First-principles data

Calculations on Zn2SnSiO6 (space group R3) (+2.4% biaxial strain in the (0001) plane) with GGA-PBEsol yield an effective mass of electrons of 0.23 m_e.
Calculations on FeCoPt2B4 (iron cobalt platinum boride) (space group Pm) (under biaxial strain of +1.6% in the (100) plane) with LDA yield a unit cell dimension a of 3.765 Å, a b lattice parameter of 3.068 Å, a unit-cell parameter c of 6.397 Å, a mass per unit volume of 12.32 g/cm^3, an average nearest-neighbor distance ⟨dNN⟩ of 1.943 Å and a shortest center-to-vertex distance in the B coordination polyhedron of 1.812 Å.
With GGA-PBEsol, we obtain for Cd2TeSe (space group P-4m2) (-3.6% biaxial strain in the (110) plane) a volume per atom of 30.3 A^3/atom.
Calculations on YGdO3 (yttrium gadolinium oxide) (space group P3m1) (ε_[1-100] = -1%, uniaxial) with GGA-PBEsol yield a volume per atom of 13.5 A^3/atom.